Compound	Space group	Method	Elastic stiffness constant C$_{11}$ [GPa]	Elastic stiffness constant C$_{12}$ [GPa]	Elastic stiffness constant C$_{13}$ [GPa]	Elastic stiffness constant C$_{22}$ [GPa]	Elastic stiffness constant C$_{23}$ [GPa]	Elastic stiffness constant C$_{33}$ [GPa]
Gd$_{3}$Lu$_{5}$O$_{12}$	P1	r²SCAN	250	105	105	246	109	249